1. GaP, Ge_{Ga}, defect charge +1, concentration 1e20 cm⁻³, carrier-phonon scattering not included: HSE06 (partly with r2SCAN force constants) + T-matrix and Boltzmann transport (remark: the same calculation in r2SCAN missed its lab check on dopants that give free carriers; the defect's scattering is probably a little low) lattice contribution to thermal conductivity at room temperature including boundary scattering with L_b = 20 nm 8.03 W/m-K, lattice contribution to thermal conductivity at room temperature including boundary scattering with L_b = 100 nm 21.9 W/m-K, lattice contribution to thermal conductivity at room temperature including boundary scattering with L_b = 1000 nm 57.5 W/m-K
2. AlN, B_{i}, +1 charge state, 1 × 10²⁰ defects per cm³, excluding scattering by free carriers, isotropic average: HSE06 (partly with r2SCAN force constants) + T-matrix and Boltzmann transport (remark: the same calculation in r2SCAN missed its lab check on dopants that give free carriers; the defect's scattering is probably a little low) lattice contribution to thermal conductivity at room temperature including boundary scattering with L_b = 20 nm 26.9 W/m-K, lattice contribution to thermal conductivity at room temperature including boundary scattering with L_b = 100 nm 53.7 W/m-K, lattice contribution to thermal conductivity at room temperature including boundary scattering with L_b = 1000 nm 93.5 W/m-K
3. 3C-SiC (space group F-43m), H_{C}, q = +3, no scattering by free electrons or holes: HSE06 (partly with r2SCAN force constants) + T-matrix and Boltzmann transport (remark: the same calculation in r2SCAN missed its lab check on dopants that give free carriers; the defect's scattering is probably a little low; rough, as it's largely extrapolated to long waves; from a small supercell, whose images affect the defect strongly; rough, as an atom is too loosely held to be harmonic) κ_ph (T = 300 K, n_def = 1 × 10²¹ cm⁻³) 62.6 W/m-K
4. C (space group Fd-3m), interstitial B, charge +1, no free-carrier scattering, 1e20 defects/cm³: PBEsol (partly with r2SCAN force constants) + T-matrix and Boltzmann transport (remark: the same calculation in r2SCAN missed its lab check on dopants that give free carriers; from a small supercell, whose images affect the defect strongly) lattice contribution to thermal conductivity at room temperature including boundary scattering with L_b = 20 nm 61.2 W/m-K, lattice contribution to thermal conductivity at room temperature including boundary scattering with L_b = 100 nm 152 W/m-K, lattice contribution to thermal conductivity at room temperature including boundary scattering with L_b = 1000 nm 267 W/m-K
5. BN (space group F-43m), Li_{i}, defect charge +1, concentration 1e20 cm⁻³, carrier-phonon scattering not included: HSE06 (partly with r2SCAN force constants) + T-matrix and Boltzmann transport (remark: the same calculation in r2SCAN missed its lab check on dopants that give free carriers; the defect's scattering is probably a little low) lattice contribution to thermal conductivity at room temperature including boundary scattering with L_b = 20 nm 61.6 W/m-K, lattice contribution to thermal conductivity at room temperature including boundary scattering with L_b = 100 nm 176 W/m-K, lattice contribution to thermal conductivity at room temperature including boundary scattering with L_b = 1000 nm 418 W/m-K
6. ZnInGaO4 (space group R3m), Li on Zn's site, ordered model, charge -1, no free-carrier scattering, 1e20 defects/cm³: PBEsol (partly with r2SCAN force constants) + T-matrix and Boltzmann transport (remark: the same calculation in r2SCAN missed its lab check on dopants that give free carriers; the defect's scattering is probably a little low; the real, disordered material conducts heat much less well) phonon thermal conductivity normal to the c-axis at room temperature 22.7 W/m-K, κ_ph(300 K) along c 17.5 W/m-K
7. MgO, Co_{Mg}, defect charge +1, concentration 1e20 cm⁻³, carrier-phonon scattering not included: r2SCAN + T-matrix and Boltzmann transport (remark: this method missed its lab check on dopants that give free carriers; the defect's scattering is probably a little low) lattice thermal conductivity at room temperature with defect scattering from force-constant changes only 49.2 W/m-K
8. beta-Si3N4 (space group P63/m), Mg on Si's site, neutral, 2 unpaired electrons, 1e20 defects/cm³, averaged over directions: HSE06 (partly with r2SCAN force constants) + T-matrix and Boltzmann transport (remark: the same calculation in r2SCAN missed its lab check; leaves out scattering by the defect's spin or reorientation; this method makes the pure crystal's conductivity far too high; the force constants are rough) κ_L (300 K, defect mass perturbation only) 202 W/m-K, lattice thermal conductivity at room temperature with defect scattering from force-constant changes only 70.5 W/m-K
9. corundum-type Ga2O3, Mo_{Ga}, charge state +3, free-carrier scattering neglected, directionally averaged: HSE06 (partly with r2SCAN force constants) + T-matrix and Boltzmann transport (remark: the same calculation in r2SCAN missed its lab check on dopants that give free carriers; the defect's scattering is probably a little low; the change in the bonds probably reaches beyond the atoms calculated) κ_L at room temperature with 1 × 10¹⁷ defects/cm³ 14.7 W/m-K, lattice thermal conductivity (LTC) with 1 × 10^18 defects/cm^3 at room temperature 14.7 W/m-K, κ_L at room temperature with 1 × 10¹⁹ defects/cm³ 14.4 W/m-K, lattice thermal conductivity at room temperature for a defect concentration of 1 × 10²⁰ cm⁻³ 12.3 W/m-K, κ_ph (T = 300 K, n_def = 1 × 10²¹ cm⁻³) 7.07 W/m-K
10. GaN, As_{Ga}, +2 charge state, 1 × 10²⁰ defects per cm³, excluding scattering by free carriers, isotropic average: HSE06 (partly with r2SCAN force constants) + T-matrix and Boltzmann transport (remark: the same calculation in r2SCAN missed its lab check on dopants that give free carriers; the defect's scattering is probably a little low) lattice thermal conductivity at room temperature with defect scattering from force-constant changes only 176 W/m-K
11. ZnO, In_{Zn}, +1 charge state, 1 × 10²⁰ defects per cm³, excluding scattering by free carriers, isotropic average: HSE06 (partly with r2SCAN force constants) + T-matrix and Boltzmann transport (remark: the same calculation in r2SCAN missed its lab check on dopants that give free carriers; the defect's scattering is probably a little low) lattice thermal conductivity at room temperature with defect scattering from force-constant changes only 49.1 W/m-K
12. zinc-blende InP (space group F-43m), Te on P's site, charge +1, no free-carrier scattering, 1e20 defects/cm³: PBEsol (partly with r2SCAN force constants) + T-matrix and Boltzmann transport (remark: the same calculation in r2SCAN missed its lab check on dopants that give free carriers) κ_L (300 K, defect mass perturbation only) 27.2 W/m-K
13. rutile SnO2, Au_{Sn}, defect charge +1, concentration 1e20 cm⁻³, carrier-phonon scattering not included: PBEsol (partly with r2SCAN force constants) + T-matrix and Boltzmann transport (remark: the same calculation in r2SCAN missed its lab check on dopants that give free carriers; the defect's scattering is probably a little low) phonon thermal conductivity normal to the c-axis at room temperature 27.7 W/m-K, κ_ph(300 K) along c 41.1 W/m-K
14. AlSb, Ni_{i}, charge-neutral: PBEsol (partly with r2SCAN force constants) + T-matrix and Boltzmann transport (remark: the same calculation in r2SCAN missed its lab check) κ_L at room temperature with 1 × 10¹⁷ defects/cm³ 40.7 W/m-K, lattice thermal conductivity (LTC) with 1 × 10^18 defects/cm^3 at room temperature 40.3 W/m-K, κ_L at room temperature with 1 × 10¹⁹ defects/cm³ 36.6 W/m-K, lattice thermal conductivity at room temperature for a defect concentration of 1 × 10²⁰ cm⁻³ 23.0 W/m-K, κ_ph (T = 300 K, n_def = 1 × 10²¹ cm⁻³) 9.68 W/m-K
15. InN, Zn_{In}, -1 charge state, 1 × 10²⁰ defects per cm³, excluding scattering by free carriers, isotropic average: r2SCAN + T-matrix and Boltzmann transport (remark: this method missed its lab check on dopants that give free carriers) κ_L (300 K, defect mass perturbation only) 85.3 W/m-K
16. zinc blende BP (space group F-43m), Mo_{B}, defect charge -1, concentration 1e20 cm⁻³, carrier-phonon scattering not included: r2SCAN + T-matrix and Boltzmann transport (remark: this method missed its lab check on dopants that give free carriers) κ_L (300 K, defect mass perturbation only) 149 W/m-K, lattice thermal conductivity at room temperature with defect scattering from force-constant changes only 231 W/m-K